DFT results

Li2CaGeO4 (I-42m), (100) surface, 7.7 Å film | PBEsol | surface energy σ 1.06 J/m^2